First-principles data

r²SCAN+rVV10 run on a free-standing (100) film of 6 cation layers cut from non-polar orthorhombic (Pbcn) ZrO2, indexed on a 5.0 × 5.6 × 5.2 Å cell, with 1 × (O replaced by NH) on each face per 29 Å² cell (remark: not checked against measurements; the Pbcn crystal isn't quite a minimum; it may have no barrier to the lower form; only metastable) finished: modulus of the in-plane polar displacement uIP (cations relative to anions, slab centre) = 0.144 Å, magnitude of the out-of-plane cation off-centering relative to the anions at the slab center = 0.000 Å
r²SCAN+rVV10 run on slab model of the orthorhombic Pbcn HfO₂ (011) surface (free-standing, 3 cation layers), hkl relative to a 4.9 Å × 5.7 Å × 5.2 Å cell, unpassivated (remark: not checked against measurements; it may have no barrier to the lower form; only metastable) finished: modulus of the in-plane polar displacement uIP (cations relative to anions, slab centre) = 0.086 Å, magnitude of the out-of-plane cation off-centering relative to the anions at the slab center = 0.000 Å